Relaxed structures from a DFT study of the aqueous cleavage of the Al-P bond of AlCl2(H2O)-PH2 (a cluster model of AlP) by water; 3 further explicit waters, hydrolysis

They can include metastable forms and fragments. Learned potentials proposed many of the starting structures.

The reactants' complex (1 Al, 2 Cl, 12 H, 5 O and 1 P atoms, singlet), relaxed in B3LYP-D4 in a continuum of water:
21
pbc="F F F"
O 0.747 1.418 -0.651
Al -0.074 2.286 0.732
Cl 1.522 3.401 1.697
Cl -1.474 3.642 -0.228
P -1.213 0.72 2.061
O 0.881 -2.588 -0.1
O -0.853 0.235 -2.3
O 2.453 -0.391 -0.032
O -1.669 -1.534 -0.371
H 1.92 -1.232 -0.051
H 0.143 0.977 -1.348
H -0.144 0.398 2.938
H -1.85 1.636 2.938
H 0.915 -3.116 0.713
H -0.054 -2.281 -0.168
H -0.396 -0.239 -3.011
H -1.219 -0.467 -1.707
H 3.155 -0.51 -0.689
H 1.468 0.724 -0.42
H -2.45 -2.106 -0.428
H -1.807 -0.973 0.423

The products' complex (1 Al, 2 Cl, 12 H, 5 O and 1 P atoms, singlet), relaxed in B3LYP-D4 in a continuum of water:
21
pbc="F F F"
O 0.715 -0.324 0.419
Al 0.132 1.312 -0.07
Cl 1.37 1.943 -1.726
Cl -1.93 1.167 -0.719
P -1.053 -0.854 -3.746
O 0.321 2.278 1.364
O -0.033 1.207 3.819
O 0.93 -2.191 -1.35
O 0.188 -1.249 2.746
H 0.822 -1.071 -0.263
H 0.483 -0.725 1.337
H -0.912 0.526 -4.033
H -1.098 -1.279 -5.1
H 0.12 1.661 2.947
H 0.054 3.208 1.334
H 0.074 -0.399 3.255
H 0.724 1.452 4.372
H 0.39 -1.882 -2.111
H 1.834 -2.264 -1.698
H -0.674 -1.692 2.783
H -2.457 -0.825 -3.561

An intermediate (1 Al, 2 Cl, 12 H, 5 O and 1 P atoms, singlet), relaxed in B3LYP-D4 in a continuum of water:
21
pbc="F F F"
O 0.458 -0.723 -1.182
Al -1.183 -0.669 -0.541
Cl -1.775 0.859 0.926
Cl -2.798 -1.805 -1.511
P -1.55 1.194 -2.374
O -0.928 -2.004 0.824
O 1.115 -1.573 2.327
O 1.772 1.045 2.105
O 1.926 1.47 -0.591
H 1.018 -1.43 -0.829
H 1.37 0.695 -0.872
H -0.772 2.37 -2.31
H -2.833 1.777 -2.442
H -0.131 -1.859 1.452
H -0.898 -2.931 0.535
H 0.959 -1.744 3.269
H 1.36 -0.609 2.267
H 1.007 1.549 2.422
H 1.829 1.258 1.138
H 1.428 2.251 -0.876
H -1.373 0.88 -3.739

An intermediate (1 Al, 2 Cl, 12 H, 5 O and 1 P atoms, singlet), relaxed in B3LYP-D4 in a continuum of water:
21
pbc="F F F"
O 0.613 0.336 -1.148
Al -0.955 -0.249 -0.462
Cl -2.903 -0.739 0.713
Cl -1.781 -0.983 -2.489
P -2.103 2.018 -1.01
O -0.25 -1.98 0.051
O -0.335 0.591 1.234
O 2.129 -2.086 1.136
O 2.316 0.598 0.786
H 0.738 0.166 -2.09
H 2.413 -1.144 1.064
H -3.455 1.971 -1.406
H -1.587 2.792 -2.073
H 0.676 -2.038 0.459
H -0.838 -2.533 0.59
H -0.692 0.237 2.064
H 0.649 0.678 1.331
H 2.759 -2.589 0.597
H 2.937 1.341 0.791
H 1.863 0.581 -0.111
H -2.195 3.032 -0.029

A reactant or product on its own (1 Al, 2 Cl, 4 H, 1 O and 1 P atoms, singlet), relaxed in B3LYP-D4 in a continuum of water:
9
pbc="F F F"
O -0.726 -1.08 -0.603
Al -0.418 0.683 -0.01
P 1.607 0.749 1.151
Cl -0.432 1.909 -1.798
Cl -2.173 1.078 1.19
H 0.024 -1.627 -0.903
H -1.51 -1.335 -1.124
H 1.312 -0.397 1.942
H 2.316 0.019 0.155
